Calculated properties

ordered CdTe0.25S0.75 [No. 215], +2.4% [111] uniaxial strain, lateral dimensions fixed / PET-MAD-S 1.6+D3(BJ) (machine-learned potential) / total energy per atom referenced to zero strain 4.146 meV atom⁻¹ / tension-positive uniaxial stress 2.001 GPa
TaSe2, isolated sheet / PET-OMat-S (machine-learned potential) / mean 2D Young's modulus 63.48 N/m
RuCoNi2Si8 [Cm] / PBEsol / D(E) averaged from about 0.4 eV below to about 0.4 eV above EF 0.270 states/eV per atom
Li2Y [No. 227] / PBEsol / atomic volume 23.0 Å3/atom
InGaSTe [No. 31] / PBEsol / hole conductivity effective mass (directional harmonic mean) 0.373 mₑ
RuV4TaO12 [No. 65] / r2SCAN (remark: doubtful) / D(E) averaged from about 0.4 eV below to about 0.4 eV above EF 0.296 states/eV per atom / spin polarisation of the electronic states near the Fermi level 96.62 % / max. atomic spin moment ms 1.221 μB
KSn2AsF2 [No. 187], under 2 GPa / PBEsol / a 3.784 angstrom / c 10.07 angstrom / mass per unit volume 5.175 g/cm³ / average nearest-neighbor distance ⟨dNN⟩ 2.740 angstrom / average distance from the Sn site to its 6 nearest neighbors 2.781 angstrom
Er2YMn2Ge2 [Pbcm] / PBE / atomic volume 20.7 Å3/atom